DFT results

Formula; Space group; Method; Remark; Energy of mixing from NbCoSn and NbCoPb in the F-43m structure [meV/atom]
Nb4Co4SnPb3; P-43m; rSCAN; doubtful: it includes the strain energy of another functional's geometry; 0.708